Computed values

| Formula | Space group | System | Method | Result |
|---|---|---|---|---|
| calcio-olivine (calcium orthosilicate) | - | +2% biaxial strain in the (100) plane, other dimensions held | GGA-PBEsol | average distance from each atom to its closest neighbor 1.845 angstrom; shortest bond length from Si to its first coordination sphere 1.647 angstrom; distance from Si to its farthest first-shell neighbor 1.672 angstrom |
| ZrHfPb<sub>2</sub>O<sub>6</sub> | #107 | +2% biaxial strain in the (110) plane, other dimensions held | r²SCAN | average distance from each atom to its closest neighbor 2.139 angstrom; shortest bond length from Hf to its first coordination sphere 1.968 angstrom; distance from Hf to its farthest first-shell neighbor 2.318 angstrom |